DFT results

Compound; System; Functional; Remark; Minimum Hf(molecule)–Pt(surface) distance [angstrom]; Minimum Cl(molecule)–Pt(surface) distance [angstrom]; Maximum Hf-Cl bond elongation upon adsorption [%]; net QTAIM (Bader) charge of the adsorbed species [e]
clean platinum (111) surface; dichlorobis(cyclopentadienyl)hafnium adsorbed, in-plane cell area 1.07 nm²; r²SCAN+rVV10; "a lower, reacted state exists; its electronic state is in doubt"; 2.83; 2.36; 12; 0.27